Compound & Symmetry & Case & Theory & Remark & Result \\
\hline
Co$_3$Ge$_2$(10$\bar{1}$1) slab & No. 166 & 4.2 Å film & LDA & - & density of states within about 0.2 eV of the Fermi level 1.115 states/eV per atom; spin polarisation near the Fermi level -46.96 %; largest spin moment on one atom 1.590 μB \\
CsIBr$_2$(10$\bar{1}$0) slab & No. 166 & 11.1 Å film & HSE12 & - & electron affinity 3.50 eV \\
Li2BaSiTe4 & I-42m & - & SOGGA & - & electron effective mass 0.33 m_e \\
Sb$_4$O$_7$ & No. 2 & - & HSE06 & - & onset of strong absorption (10 per μm) 4.167 eV; reflectance at 589 nm 14.32 %; refractive index at 589 nm 2.218; extinction coefficient at 589 nm 0.000; refractive index at 193 nm 2.357; extinction coefficient at 193 nm 1.176 \\
In$_4$Al$_3$P$_2$As$_5$ & No. 1 & neutral P monovacancy (next to 3 Al and 1 In), 28-atom cell & HSE06 & doubtful: the run may have ended in a false, metastable or unconverged electronic or spin state & calculated widest gap near the Fermi level 0.622 eV; calculated gap between filled and empty levels 0.000 eV; net spin moment of the cell 0.000 μB; largest spin moment on one atom 0.000 μB \\
InAgFr$_{2}$Cl$_{6}$ & Fm$\bar{3}$m & oxygen atom occupying a chlorine lattice site (O$_\text{Cl}$), 1 in 24 & HSE06 & doubtful: the run may have ended in a false, metastable or unconverged electronic or spin state & calculated widest gap near the Fermi level 2.054 eV; calculated gap between filled and empty levels 0.000 eV; largest spin moment on one atom 0.807 μB \\
Pt$_{2}$RhSc & P4/mmm & magnesium atom occupying a scandium lattice site (Mg$_\text{Sc}$), 1 in 8 & r2SCAN & - & lattice constant a 3.921 Å; lattice constant c 3.987 Å; mean distance from the doped site to its 12 nearest neighbours 2.776 Å; change in volume per atom -0.449 % \\
Pb$_4$Se$_3$Te & No. 12 & neutral Se monovacancy (site 2 of 3), 32-atom cell, from the pure elements & HSE06 & - & formation energy 2.42 eV \\